With r2SCAN ΔSCF on r2SCAN+rVV10 geometries, we obtain for an O atom (in C2H7HfO2; bonded to C and Hf; accepting an H bond from O; one of 2 alike) of the adsorbed product of the step O-Hf(OMe)3* → O-HfH(OMe)2* + H2C=O (earlier: Hf(OMe)4 monomer binds at O-H and loses OMe as MeOH) on α-cristobalite SiO2(101) with 4.9 single silanols per nm² (coverage 0.61 per nm²) (remark: its lab check passed, but had no case like this; the product may have lower forms) an O 1s core-electron binding energy (CEBE) from the adsorbate-free substrate's vacuum level on a scale anchored to one measured line of 537.13 eV, a ΔE$_{B}$(O 1s) relative to the substrate line of -0.85 eV, an initial-state contribution to the O 1s core-level shift relative to the substrate peak of -0.42 eV and a final-state (screening) contribution to the O 1s binding energy shift from the substrate line of -0.43 eV.